## a shorted capacitor of wurtzite Ga0.67Sc0.33N (0001) between Ti-ended TiC(111) electrodes, 8 cation planes thick, ordered alloy with zigzag chains of the rarer cation, rock-salt TiC strained to fit the film, single domain
r2SCAN+rVV10 results
remark: this method missed its lab check; the electrode is strained by up to 6.3%; an interface reacted; rough, as the potential in the film isn't linear; includes any change in the interface's bonding
change in electron barrier height on polarisation reversal (pointing away from the electrode minus towards it): 0.54 eV
effective screening length λ: 0.021 Å

## wurtzite Al0.67Sc0.33N(0001) thin-film capacitor with its top and bottom Pt(111) electrodes shorted together, 8 cation planes thick, ordered alloy with zigzag chains of the rarer cation, fcc Pt strained to fit the film, abrupt single-domain model, with W in place of the metal of the electrode's first plane at its top interface, at the top electrode
r2SCAN+rVV10 results
remark: this method missed its lab check; an electrode reconstructed; includes any change in the interface's bonding
change in electron barrier height on polarisation reversal (pointing away from the electrode minus towards it): -0.86 eV
effective screening length λ: -0.034 Å

## a shorted capacitor of wurtzite Al0.67Sc0.33N (0001) between Ti-ended TiN(111) electrodes, 8 cation planes thick, ordered alloy with zigzag chains of the rarer cation, rock-salt TiN strained to fit the film, single domain, with 1/3 O added for each outermost cation at its top interface, at the top electrode
PBEsol on r2SCAN+rVV10 geometries results
remark: the same calculation in r2SCAN+rVV10 missed its lab check; the electrode is strained by up to 5.6%; an interface reacted; sensitive to spin; carriers spilled into the film in r2SCAN+rVV10, so barriers and fields reflect a pinned band edge, not the interface; includes any change in the interface's bonding
change in electron barrier height on polarisation reversal (pointing away from the electrode minus towards it): -1.59 eV

## MFM capacitor at V = 0 (film: Pca21 ZrO2 (001), both electrodes: TiN (111) with Ti termination), 8 cation planes thick, rock-salt TiN strained to fit the film, abrupt single-domain model, polarization counted from cubic fluorite, with 1/2 F added for each outermost cation at its top interface, at the bottom electrode
spin-polarized r2SCAN+rVV10 on geometries relaxed without spin results
remark: the same calculation in r2SCAN+rVV10 missed its lab check; a band edge is near the Fermi level in r2SCAN+rVV10, so carriers may spill into the film; electrons in the film probably pin an interface's barrier; includes any change in the interface's bonding
change in electron barrier height on polarisation reversal (pointing away from the electrode minus towards it): 0.60 eV

## MFM capacitor at V = 0 (film: Pca21 Hf0.5Zr0.5O2 (001), both electrodes: RuO2 (100) with O termination), 8 cation planes thick, ordered alloy, rutile RuO2 strained to fit the film, abrupt single-domain model, polarization counted from cubic fluorite, with 1 O added for each outermost cation at its top interface, at the top electrode
LDA on r2SCAN+rVV10 geometries results
remark: the same calculation in r2SCAN+rVV10 missed its lab check; carriers spilled into the film in r2SCAN+rVV10, so barriers and fields reflect a pinned band edge, not the interface; sensitive to spin; includes any change in the interface's bonding
change in electron barrier height on polarisation reversal (pointing away from the electrode minus towards it): -1.16 eV

## short-circuited TiN(111)/wz-Al0.86B0.14N(0001)/TiN(111) heterostructure with each electrode terminated by its N plane, t = 8 cation layers, cation-ordered alloy (minority species in zigzag chains), TiN (B1) strained to lattice-match the film, monodomain state
PBEsol with a finer k-mesh on r2SCAN+rVV10 geometries results
remark: the same calculation in r2SCAN+rVV10 missed its lab check; an electrode reconstructed; an interface reacted; includes any change in the interface's bonding
change in electron barrier height on polarisation reversal (pointing away from the electrode minus towards it): 0.04 eV

## wurtzite AlN(0001) thin-film capacitor with its top and bottom Pt(111) electrodes shorted together, 8 cation planes thick, fcc Pt strained to fit the film, abrupt single-domain model, with 1/3 H added for each outermost cation at its top interface, at the bottom electrode
RPBE on r2SCAN+rVV10 geometries results
remark: the same calculation in r2SCAN+rVV10 missed its lab check; an electrode reconstructed; includes any change in the interface's bonding
change in electron barrier height on polarisation reversal (pointing away from the electrode minus towards it): 0.02 eV

## wurtzite AlN(0001) thin-film capacitor with its top and bottom Al(111) electrodes shorted together, 12-cation-layer film, fcc Al electrodes strained to the film's lattice, monodomain, sharp interfaces
PBEsol with a finer k-mesh on r2SCAN+rVV10 geometries results
remark: the same calculation in r2SCAN+rVV10 missed its lab check; an electrode reconstructed; includes any change in the interface's bonding
change in electron barrier height on polarisation reversal (pointing away from the electrode minus towards it): -0.11 eV

## MFM capacitor at V = 0 (film: Pca21 ZrO2 (001), both electrodes: MoN (0001) with Mo termination), thickness 8 cation planes, NiAs-structured MoN strained in plane to the ferroelectric, atomically sharp interfaces, monodomain, polarization with respect to the cubic fluorite phase
TASK on r2SCAN+rVV10 geometries results
remark: the same calculation in r2SCAN+rVV10 missed its lab check; the electrode is strained by up to 7.6%; includes any change in the interface's bonding
change in electron barrier height on polarisation reversal (pointing away from the electrode minus towards it): -0.98 eV

## MFM capacitor at V = 0 (film: Pca21 Hf0.5Zr0.5O2 (001), both electrodes: W (110)), 8 cation planes thick, ordered alloy, bcc W strained to fit the film, abrupt single-domain model, polarization counted from cubic fluorite, with 1/2 O added for each outermost cation at its top interface, at the top electrode
RPBE on r2SCAN+rVV10 geometries results
remark: the same calculation in r2SCAN+rVV10 missed its lab check; includes any change in the interface's bonding
change in electron barrier height on polarisation reversal (pointing away from the electrode minus towards it): 0.13 eV

## FE Hf0.5Zr0.5O2(111) (Pca2_1) between (111)-oriented iridium plates with no voltage across them, 6 cation planes thick, ordered alloy, fcc Ir strained to fit the film, abrupt single-domain model, polarization counted from cubic fluorite, with 1/2 H added for each outermost cation at its top interface, at the bottom electrode
RPBE on r2SCAN+rVV10 geometries results
remark: the same calculation in r2SCAN+rVV10 missed its lab check; includes any change in the interface's bonding
change in electron barrier height on polarisation reversal (pointing away from the electrode minus towards it): -0.17 eV

## a shorted capacitor of polar (Pca21) HfO2 (001) between Mo(110) electrodes, 8 cation planes thick, bcc Mo strained to fit the film, abrupt single-domain model, polarization counted from cubic fluorite, with 1/2 O removed for each outermost cation at its top interface, at the bottom electrode
TASK on r2SCAN+rVV10 geometries results
remark: the same calculation in r2SCAN+rVV10 missed its lab check; includes any change in the interface's bonding
change in electron barrier height on polarisation reversal (pointing away from the electrode minus towards it): -0.79 eV

## MFM capacitor at V = 0 (film: Pca21 Hf0.5Zr0.5O2 (001), both electrodes: Mo (110)), 8 cation layers, ordered cation arrangement, mismatch taken up by straining the bcc Mo, abrupt interfaces, no domain walls, P = 0 taken at cubic fluorite
RPBE on r2SCAN+rVV10 geometries results
remark: the same calculation in r2SCAN+rVV10 missed its lab check; includes any change in the interface's bonding
change in electron barrier height on polarisation reversal (pointing away from the electrode minus towards it): 0.06 eV

## short-circuited IrAl(001)/wz-Zn0.67Mg0.33O(0001)/IrAl(001) heterostructure with each electrode terminated by its Ir plane, thickness 8 cation layers, zigzag-chain ordering of the minority cation, IrAl in the CsCl structure strained to the film's in-plane lattice, single domain, abrupt interfaces
r2SCAN+rVV10 results
remark: this method missed its lab check; the electrode is strained by up to 6.2%; a band edge is near the Fermi level in r2SCAN+rVV10, so carriers may spill into the film; includes any change in the interface's bonding
change in electron barrier height on polarisation reversal (pointing away from the electrode minus towards it): -0.76 eV
effective screening length λ: -0.039 Å

## w-AlN(0001) parallel-plate capacitor (HfN(110) plates, shorted, V = 0), thickness 8 cation planes, B1-HfN strained in plane to the ferroelectric, atomically sharp interfaces, monodomain
PBEsol on r2SCAN+rVV10 geometries results
remark: the same calculation in r2SCAN+rVV10 missed its lab check; includes any change in the interface's bonding
change in electron barrier height on polarisation reversal (pointing away from the electrode minus towards it): 1.00 eV

## tetragonal P4mm PbZr0.5Ti0.5O3(001) ferroelectric capacitor with Au(001) electrodes under short-circuit boundary conditions, 17 cation planes, (Zr,Ti)O2-terminated ordered alloy, face-centred cubic Au strained to fit the film, abrupt monodomain
PBEsol with a finer k-mesh on r2SCAN+rVV10 geometries results
remark: the same calculation in r2SCAN+rVV10 missed its lab check; sensitive to the k-mesh; includes any change in the interface's bonding
change in electron barrier height on polarisation reversal (pointing away from the electrode minus towards it): 1.10 eV

## MFM capacitor at V = 0 (film: Pca21 ZrO2 (001), both electrodes: W (110)), 8 cation planes thick, bcc W strained to fit the film, abrupt single-domain model, polarization counted from cubic fluorite, with 1/2 H added for each outermost cation at its top interface, at the bottom electrode
RPBE on r2SCAN+rVV10 geometries results
remark: the same calculation in r2SCAN+rVV10 missed its lab check; includes any change in the interface's bonding
change in electron barrier height on polarisation reversal (pointing away from the electrode minus towards it): -0.33 eV

## MFM capacitor at V = 0 (film: Pca21 HfO2 (111), both electrodes: Ru (0001)), 6 cation planes thick, hcp Ru strained to fit the film, abrupt single-domain model, polarization counted from cubic fluorite, with 1 O added for each outermost cation at its top interface, at the bottom electrode
r2SCAN+rVV10 results
remark: this method missed its lab check; includes any change in the interface's bonding
change in electron barrier height on polarisation reversal (pointing away from the electrode minus towards it): -0.17 eV
effective screening length λ: -0.023 Å

## FE HfO2(111) (Pca2_1) between (111)-oriented vanadium plates with no voltage across them, ferroelectric thickness 6 cation layers, mismatch strain applied to the bcc V metal, abrupt junctions, one domain, P referred to centrosymmetric cubic fluorite
PBEsol on r2SCAN+rVV10 geometries results
remark: the same calculation in r2SCAN+rVV10 missed its lab check; an electrode reconstructed; includes any change in the interface's bonding
change in electron barrier height on polarisation reversal (pointing away from the electrode minus towards it): -0.15 eV

## short-circuited RhAl(001)/wz-Ga0.67Sc0.33N(0001)/RhAl(001) heterostructure with each electrode terminated by its Rh plane, thickness 8 cation layers, zigzag-chain ordering of the minority cation, RhAl in the CsCl structure strained to the film's in-plane lattice, single domain, abrupt interfaces
LDA on r2SCAN+rVV10 geometries results
remark: the same calculation in r2SCAN+rVV10 missed its lab check; includes any change in the interface's bonding
change in electron barrier height on polarisation reversal (pointing away from the electrode minus towards it): 0.46 eV

## a shorted capacitor of polar (Pca21) Hf0.5Zr0.5O2 (111) between Ru(0001) electrodes, 6 cation planes thick, ordered alloy, hcp Ru strained to fit the film, abrupt single-domain model, polarization counted from cubic fluorite, with Hf in place of all the outermost cations at its top interface, at the bottom electrode
PBEsol on r2SCAN+rVV10 geometries results
remark: the same calculation in r2SCAN+rVV10 missed its lab check; includes any change in the interface's bonding
change in electron barrier height on polarisation reversal (pointing away from the electrode minus towards it): -0.20 eV

## MFM capacitor at V = 0 (film: Pca21 ZrO2 (001), both electrodes: Ir (111)), thickness 8 cation planes, fcc-Ir strained in plane to the ferroelectric, atomically sharp interfaces, monodomain, polarization with respect to the cubic fluorite phase
PBEsol on r2SCAN+rVV10 geometries results
remark: the same calculation in r2SCAN+rVV10 missed its lab check; the electrode is strained by up to 6.2%; includes any change in the interface's bonding
change in electron barrier height on polarisation reversal (pointing away from the electrode minus towards it): 0.00 eV

## w-Al0.86Sc0.14N(0001) parallel-plate capacitor (MoSi2(110) plates, shorted, V = 0), 8 cation planes thick, ordered alloy with zigzag chains of the rarer cation, tetragonal MoSi2 strained to fit the film, abrupt single-domain model
PBEsol with a finer k-mesh on r2SCAN+rVV10 geometries results
remark: the same calculation in r2SCAN+rVV10 missed its lab check; the electrode is strained by up to 7.5%; an electrode reconstructed; includes any change in the interface's bonding
change in electron barrier height on polarisation reversal (pointing away from the electrode minus towards it): -0.24 eV

## shorted capacitor of tetragonal (P4mm) PbZr0.5Ti0.5O3 (001) between Ru(0001) electrodes, 11 cation planes thick, ending in PbO, ordered alloy, hcp Ru strained to fit the film, single domain
LDA on r2SCAN+rVV10 geometries results
remark: the same calculation in r2SCAN+rVV10 missed its lab check; an interface reacted; includes any change in the interface's bonding
change in electron barrier height on polarisation reversal (pointing away from the electrode minus towards it): -0.56 eV